In the lab, CuFeS2 (phase not stated) shows a density of 4.2 g/cm³ (tetragonal). When copper iron sulfide (#14) is calculated with r²SCAN, the density is 4.13 g/cm³, the energy above competing phases is 30 meV/atom and the cohesive energy is 4.13 eV/atom.

We ran r²SCAN on SrPtGe (#198) and found that its density is 8.11 g/cm³, its cohesive energy is 4.78 eV/atom and its states at Fermi level is 0.18 per eV per atom.

We ran r²SCAN on Sr2CaBr6 (#58) and found that its density is 3.52 g/cm³, its energy above competing phases is 23 meV/atom and its cohesive energy is 3.88 eV/atom.

When ScNi2Zn2Ge (P6/mmm) is calculated with GGA-PBE, the density is 6.84 g/cm³, the energy above competing phases is 76 meV/atom, the cohesive energy is 3.70 eV/atom and the states at Fermi level is 0.49 per eV per atom.

When Li3TcO4 (#121) is calculated with r²SCAN, the density is 3.42 g/cm³, the energy above competing phases is 85 meV/atom and the cohesive energy is 4.73 eV/atom.

We ran r²SCAN on LiZrAs2 (#129) and found that its density is 5.82 g/cm³, its cohesive energy is 4.18 eV/atom and its states at Fermi level is 0.32 per eV per atom.

When Hf3Nb2N6 (#123) is calculated with r²SCAN, the density is 10.23 g/cm³, the energy above competing phases is 179 meV/atom and the states at Fermi level is 0.32 per eV per atom.

We ran r²SCAN+D4 on P3N3Cl3F3 (#36) and found that its density is 2.26 g/cm³ and its energy above competing phases is 20 meV/atom.

When YPt2Tl (Pmma) is calculated with r²SCAN, the density is 13.17 g/cm³, the energy above competing phases is 91 meV/atom, the cohesive energy is 5.21 eV/atom and the states at Fermi level is 0.47 per eV per atom.

We ran r²SCAN+rVV10 on ordered K0.5Li0.5NdMo2O8 (#15) and found that its density is 4.98 g/cm³ and its energy above competing phases is -13 meV/atom.

When Ac3Pt4Si (#174) is calculated with r²SCAN, the density is 11.76 g/cm³, the energy above competing phases is 116 meV/atom, the cohesive energy is 5.86 eV/atom and the states at Fermi level is 0.71 per eV per atom.

When ScAlCO (#186) is calculated with r²SCAN+rVV10, the density is 3.60 g/cm³, the energy above competing phases is -37 meV/atom and the cohesive energy is 6.59 eV/atom.